Simulation summary

According to transition-state theory on CCSD(T)//PBE0-D3(BJ), the gas-phase reaction HfCl3(NHiPr) → HfCl3(NH2) + propene (remark: not checked against measurements) has a log10 of the high-pressure rate constant in s⁻¹ (200 °C) of -18.7, a log10 of the high-pressure rate constant in s⁻¹ (300 °C) of -12.9 and a log10 of the high-pressure rate constant in s⁻¹ (400 °C) of -8.8.
According to a collision-limit estimate on CCSD(T)//PBE0-D3(BJ), the gas-phase reaction HfF(OMe)3 → HfF(OMe)2 + OMe (remark: not checked against measurements) has a log10 of an upper bound on the high-pressure rate constant in s⁻¹ (200 °C) of -35.4, a log10 of an upper bound on the high-pressure rate constant in s⁻¹ (300 °C) of -25.7 and a log10 of an upper bound on the high-pressure rate constant in s⁻¹ (400 °C) of -18.8.
According to PBEsol, a 4-atom copper nucleus on the clean AlN(10-10) surface (unreacted with the surface) (remark: the same calculation in r2SCAN+rVV10 missed its lab check; the flat form isn't level) has an energy of the heaped or upright form less the flat-lying form of 0.50 eV.
According to CCSD(T)//ωB97X-D3(BJ), the gas-phase dissociative ionization e⁻ + B(SMe)3 → B(SMe)2 + SMe⁺ + 2 e⁻ (remark: not checked against measurements) has a thermochemical threshold energy at 0 K of 13.45 eV.
According to CCSD(T)//ωB97X-D3(BJ), TiClBr<sub>2</sub> → TiBr<sub>2</sub> + Cl (gas phase) (remark: not checked against measurements) has a bond dissociation energy at 0 K of 4.50 eV.
At the rev-vdW-DF2 level, Ag substituting for one Al atom at a depth of 2.1 Å in Al/Ni-terminated NiAl(110) shows a height of Ag above the clean surface's top atoms of -2.14 Å, a displacement of Ag from the lattice site of 0.01 Å, a distance from Ag to the nearest Ni of 2.57 Å, a distance from Ag to the nearest Al of 2.82 Å, a Bader charge of Ag of -0.43 e and a largest displacement of a host atom of 0.16 Å.
At the r2SCAN level, bcc W(110) under a thin melt-quenched SiO2 layer deposited with about 4 extra O atoms per nm² (layer of 44 atoms per nm², mean of 2 samples, 114 Å² surface cell) (remark: not checked against measurements; a learned potential made the layer) shows a fraction of reflected electrons that keep their in-plane wavevector of 0.40 and a fraction of electrons reflected into another band of 0.34.
According to ωB97M-V//r²SCAN+rVV10, the reaction O-H* + O-HfCl3* → (O)2HfCl2* + HCl (later ligand exchange; following O-H* + HfCl4 → O-HfCl3* + HCl; the grafted Hf is bonded to one O and one OH of the surface) on amorphous InGaZnO<sub>4</sub> surface bearing 6.9 OH groups per nm² (1.16 nm² simulation cell) (remark: not checked against measurements; one patch of a glass that a learned potential made) has a reaction energy (to the separated products) of 1.50 eV and a reaction energy (to the separated products, at the best site found) of 1.46 eV.